DFT results

B3LYP-D4/C-PCM predicts that oxidised Nb nitride surface cluster NbO(OH)2-NHNbO(OH)2, first transition state of aqueous Nb-N bond cleavage by HF (3 further explicit waters, etchant at 1 mol/L, a path on which the metal first binds the new group; at this point: Nb-F forms) has a Nb-N distance (bond to the leaving group) of 2.286 Å, a magnitude of the imaginary frequency of 79 cm-1, a Nb-F distance (forming bond) of 3.034 Å and an angle between the forming bond and the bond to the leaving group of 94 degrees.
ωB97X-D3(BJ) predicts that the product complex of the gas-phase ligand exchange Nb((CH3)3CN)(N(CH3)2)3 + BCl3 → Nb((CH3)3CN)(N(CH3)2)2Cl + BCl2N(CH3)2 (total electron spin 0) has a Nb-N distance (bond that the reaction breaks) of 2.29 Å, a Nb-N Mayer bond order (bond that the reaction breaks) of 0.41, a B-Cl distance (bond that the reaction breaks) of 4.51 Å, a B-Cl Mayer bond order (bond that the reaction breaks) of 0.00, a Nb-Cl distance (bond that the reaction forms) of 2.38 Å and a Nb-Cl Mayer bond order (bond that the reaction forms) of 0.98.